Computed values

cubic SiC (3C, F-43m) doped with 7.6×10²⁰ cm⁻³ Tl (1.56% of the Si sites) (periodically doped with neutral impurities, r2SCAN cell parameters from before doping, excluding SOC) was studied in TASK on r2SCAN geometries (remark: not checked against measurements; its carriers are neither clearly free nor bound; the valence band edge is ill-defined), where its calculated mean energy of the minority-spin impurity band in the gap (above the valence band edge) equals 0.27 eV, its calculated bottom of the minority-spin impurity band in the gap (above the valence band edge) equals 0.14 eV, its calculated top of the minority-spin impurity band in the gap (above the valence band edge) equals 0.38 eV, its filling of the minority-spin impurity band in the gap equals 52 %, its share on Tl of the minority-spin impurity band in the gap equals 14 % and its share on Tl's neighbors of the minority-spin impurity band in the gap equals 31 %.